{"formula": "reactant complex of the gas-phase abstraction Ru(cymene)(chd) + H → Ru(cyclo[C(CH(CH2)(CH3))CHCHC(CH3)CHCH])(chd) + H2", "case": "doublet; chd: 1,3-cyclohexadiene, cymene: p-cymene", "xc": "PW6B95-D3(BJ)//ωB97X-D3(BJ)", "remark": "not checked against measurements", "298 K enthalpy referenced to the isolated reactants [kJ/mol]": -76.4}
{"formula": "Si(100)-(2×1) with H-Si-Si-H surface dimers (one H per dimer atom)", "case": "reaction SiH3(NSi2H6) → SiH3* + NSi2H6* (opening one of the surface's Si-Si bonds), 1.18 nm² periodic slab model", "xc": "optB88-vdW//r2SCAN+rVV10", "remark": "not checked against measurements", "final-state energy with products adsorbed, relative to reactants at infinite separation [eV]": -0.25}
{"formula": "vdW heterojunction of 1L SnS₂ on 1L GaSe with antiparallel AbbA-AcB stacking order", "case": "site order bottom to top, uppercase = anion, coherently strained layers", "xc": "optB86b-vdW", "remark": "not checked against measurements; sensitive to the choice of valence shells", "energy difference from the AbbA BaC stacking order [meV per unit cell]": 76.06, "distance from the top atomic plane of the lower layer to the bottom atomic plane of the upper layer [Å]": 3.764}
{"formula": "gas-phase oxidative addition of Si₂H₆ to Rh(CH₂CHCH₂)(CO) to form Rh(CH₂CHCH₂)(SiH₃)₂(CO)", "xc": "PW6B95-D3(BJ)//ωB97X-D3(BJ)", "remark": "the same calculation in ωB97M-V missed its lab check on transition metals' reaction enthalpies; the bond is only partly broken in the product", "298 K reaction enthalpy [kJ/mol]": -168.3}
{"formula": "Zn_i in a-SiCN:H ([H] = 21 at.%)", "case": "charge state q = 0, lowest-energy site per supercell, averaged over supercells", "xc": "r2SCAN", "remark": "the glass is a bond-switching model; the guest binds to a flaw of the glass in some cells", "QTAIM charge of Zn [e]": 0.70, "total magnetic moment [μ_B]": 0}
{"formula": "reaction Mo((CH3)3CN)2(NH)* → Mo((CH3)3CN)2* + NH* on Mo/N-terminated β-Mo2N(001)", "xc": "harmonic transition-state theory on rev-vdW-DF2", "remark": "this method missed its lab check on barriers; the program warned about an electronic state", "log10 of the reverse rate constant in s⁻¹ at 300 °C, per site at unit coverages": -0.2}
{"formula": "clean AlN(101̄0)", "case": "Cl atom (bonded to Al of the surface) of reacted SiMe3Cl (split into C3H9Si (on Al and N) and Cl (on Al)), at a coverage of 1.08/nm²", "xc": "r2SCAN on r2SCAN+rVV10 geometries", "remark": "other products may be lower", "ground-state QTAIM charge of Cl [e]": -0.83, "Q_Bader of Cl (final state, incl. core-hole charge) [e]": -0.02, "gain in QTAIM electron population of the adsorbate due to the core hole (exaggerates the charge transfer)": 0.15}
{"formula": "gas-phase silylation reaction TiI₄ + SiH₄ → Ti(SiH₃)I₃ + HI", "xc": "transition-state theory with Eckart tunneling on ωB97M-V//ωB97X-D3(BJ)", "remark": "not checked against measurements", "log₁₀ of the rate coefficient in cm³ molecule⁻¹ s⁻¹ at 100 °C in the high-pressure limit": -37.7, "log₁₀ of the rate coefficient in cm³ molecule⁻¹ s⁻¹ at 200 °C in the high-pressure limit": -32.2, "log₁₀ of the rate coefficient in cm³ molecule⁻¹ s⁻¹ at 300 °C in the high-pressure limit": -28.5, "log₁₀ of the rate coefficient in cm³ molecule⁻¹ s⁻¹ at 400 °C in the high-pressure limit": -26.0}
{"formula": "CuAu-type In₀.₅Ga₀.₅As", "case": "complex of a gallium vacancy and a hydrogen interstitial, alternating In and Ga (001) planes (real alloy largely random), charge state -2", "xc": "r2SCAN", "remark": "such values missed their lab check, which had only other elements; one k-point can split like atoms by about 0.3 eV", "defect-induced change in the 2p binding energy of one gallium atom 4.7 Å from the center of the defect (initial-state model, relative to the perfect crystal) [eV]": -0.61}
{"formula": "Ge–H bond oxidation by peracetic acid (PAA) in water for the GeH(SiH₃)₂-H cluster model of SiGe", "case": "one-step oxidation pathway at c_etchant = 1 M, model with 3 additional explicit H₂O", "xc": "ωB97M-V/SMD//B3LYP-D4", "remark": "this method missed its lab check; the change with temperature is unreliable; B3LYP-D4 and ωB97M-V disagree, so the saddle may be misplaced; probably too high, as this functional overestimates saddles with a long O-O bond; ωB97M-V's barriers for Ge and SiGe are far above those from measured etch rates", "Δ‡G at 80 °C (greatest increase from the reactants or any preceding local minimum) [kJ/mol]": 140.9, "log₁₀(k_TST/s⁻¹) per bond (80 °C, [etchant] = 1 M)": -8.0}
{"formula": "unsupported (100) nanosheet comprising 6 cationic layers of m-Hf₀.₅Zr₀.₅O₂ (P21/c)", "case": "alternating Hf and Zr planes, +1.5% biaxial strain, clean surfaces", "xc": "r2SCAN+rVV10", "remark": "the same calculation in HSE06 missed its lab check; the k-mesh can miss a band edge", "ionization energy from the bulk VBM averaged over both surfaces [eV]": 7.89}
{"formula": "amorphous phase of In-Ga-Zn-O with 2:2:1 cation stoichiometry", "case": "O atom (bonded to 2 In and 1 Ga; to 2 In and 2 Ga without the defect; 2.96 Å from the defect) at interstitial H (charge +1; as a hydroxyl; nearest metals In at 2.4 Å, In at 2.6 Å, Ga at 2.7 Å, In at 3.1 Å and In at 3.3 Å)", "xc": "r2SCAN", "remark": "such values missed their lab check; a learned potential made the glass; includes a lasting rearrangement of the glass", "¹⁷O QCC (C_Q) [MHz]": -4.39, "ηQ": 0.78}
{"formula": "elementary step CH₃CH₂CH₂CH₂* + * → CH₃CH₂CH₂CH* + H* on Al₃Ti(110) with Al termination", "xc": "optB88-vdW//rev-vdW-DF2", "remark": "not checked against measurements", "reaction energy for separately adsorbed reactants and products [eV]": 0.25}
{"formula": "gas-phase dissociation MoO(acac)2 → Mo(acac)2 + O", "case": "acac: acetylacetonato", "xc": "PBE0-D3(BJ)//ωB97X-D3(BJ)", "remark": "not checked against measurements", "bond dissociation energy D_0 [eV]": 5.70}
{"formula": "α-cristobalite SiO2(101) with 4.9 single silanols per nm²", "case": "etch step (*O)SnF3 + HF(g) + H2O(g) → *OH + H2O(g) + SnF4(g) (HF breaking the last Sn-O back bond, with H2O as the proton's relay; once the site has reacted with 2 HF; Sn in place of the reacting Si atom; the site also has a dative bond to *OH), 1.63 nm² cell", "xc": "RPBE//r2SCAN+rVV10", "remark": "not checked against measurements", "energy of reaction for the most favourable site examined, with reactants and products at infinite separation [eV]": -0.19}
{"formula": "gas-phase reaction Ta(NtBu)(OH)3 → Ta(NtBu)(OH)2 + OH", "xc": "r2SCAN-D4//PBE0-D3(BJ)", "remark": "not checked against measurements", "bond dissociation enthalpy (BDE) at 298 K [kJ/mol]": 516.3}
{"formula": "pristine W(110) after an uptake of 3.5 Cl atoms nm⁻²", "case": "recoil ejection of Cl from the surface, single recoil event of 4.479 eV, outermost Cl knocked outward at 0° to the surface normal, 3 Cl-W bonds to the substrate, 0.85 nm² supercell at 0 K", "xc": "r2SCAN molecular dynamics", "vertical rise Δz of Cl at 10.5 fs [Å]": 0.50, "vertical rise Δz of Cl at 23.09 fs [Å]": 1.04, "vertical rise Δz of Cl at 38.09 fs [Å]": 1.57, "vertical rise Δz of Cl at 53.08 fs [Å]": 2.01, "vertical rise Δz of Cl at 74.73 fs [Å]": 2.54, "vertical rise Δz of Cl at 100.21 fs [Å]": 3.07}
{"formula": "amorphous InGaZnO₄ with 6.9 OH/nm²", "case": "reaction O-H* + O-Zr(NEtMe)3* → (O)2Zr(NEtMe)2* + HNEtMe (later ligand exchange; following O-H* + Zr(NEtMe)4 → O-Zr(NEtMe)3* + HNEtMe; the grafted Zr is bonded to one O and one OH of the surface), 1.16 nm² simulation cell", "xc": "RPBE//r2SCAN+rVV10", "remark": "r2SCAN+rVV10 missed its lab check on barriers; a higher saddle may lie on the way; may be largely strain; one patch of a glass that a learned potential made; other bonds change too; the saddle covers only a later part of the step; the saddle may be that of another motion", "reverse barrier height with respect to the products in their adsorbed state [eV]": 0.94, "overall reaction barrier, maximum energy rise from any state to a subsequent state, including product desorption [eV]": 0.16}
{"formula": "Li₈Pb₃", "sg": "#166", "case": "r²SCAN geometry", "xc": "HSE06", "ρλ along the a axis at constant λ [×10⁻¹⁶ Ω m²]": 20.1, "resistivity–mean free path product for transport along c, constant-λ approximation [×10⁻¹⁶ Ω m²]": 49.1, "ρλ (constant λ, from direction-averaged σ) [×10⁻¹⁶ Ω m²]": 25.0}
{"formula": "a-Si₃N₄ slab terminated by NH₂ (4.3 nm⁻²) and NH (4.3 nm⁻²)", "case": "reaction N-H* + PH3 → N-PH2* + H2, 1.16 nm² periodic slab model", "xc": "ωB97M-V//r2SCAN+rVV10 with a CCSD(T) cluster correction", "remark": "not checked against measurements; its edge-sharing tetrahedra may be unusually reactive; one patch of a glass that a learned potential made; the slab has a lower form", "final-state energy with products adsorbed, relative to reactants at infinite separation [eV]": 0.17, "energy of the separated products relative to the separated reactants [eV]": 0.28, "byproduct desorption energy, E_des [eV]": 0.11}
{"formula": "aqueous-phase [Cu(CH₃O₃S)(H₂O)₃]", "case": "roughly tetrahedral, singlet, ligand bound by 1 sulfuryl O; ligand, in any protonation state: methanesulfonate", "xc": "B3LYP-D4/C-PCM with no outer waters", "O–H bond length for the most positively charged H [Å]": 0.971, "zero-point vibrational energy (ZPVE) [kJ/mol]": 327.7, "coordination number of copper": 4}
{"formula": "Si vacancy near the interface of SiO2 on Si(001) under 1.5% biaxial tension", "case": "d = 2.1 Å into Si from interface 1, 4 bonded Si neighbours", "xc": "r2SCAN", "remark": "one site in one model; shallow levels aren't counted; the defect moves or rebonds away from this site; includes a wider rearrangement of the stack", "stable charge state throughout the Si band gap [e]": 0.00}
{"formula": "amorphous phase of In-Ga-Zn-O with 2:3:1 cation stoichiometry", "case": "O atom (bonded to 2 In and 1 Ga; 2.75 Å from the defect) at an O vacancy holding one H (charge +1; as H on metal; the missing O was bonded to 1 In and 2 Ga; nearest metals Ga at 1.8 Å, In at 2.2 Å, Ga at 2.9 Å, Ga at 3.4 Å and Ga at 3.6 Å)", "xc": "r2SCAN", "remark": "such values missed their lab check; a learned potential made the glass; includes a lasting rearrangement of the glass", "¹⁷O QCC (C_Q) [MHz]": 5.58, "ηQ": 0.39}
{"formula": "1st TS for Ga-As cleavage with HF₂⁻(aq) as the etching species and the Ga(OH)₂(H₂O)-AsH₂ cluster standing in for GaAs", "case": "3 further explicit waters, etchant at 1 mol/L, a path on which the metal first binds the new group; at this point: Ga-F forms", "xc": "B3LYP-D4/C-PCM", "Ga–As distance to the leaving group [Å]": 2.423, "absolute value of the imaginary frequency [cm-1]": 100, "interatomic distance r(Ga-F) for the developing bond [Å]": 2.667, "bond angle between the attacking and departing groups [°]": 85}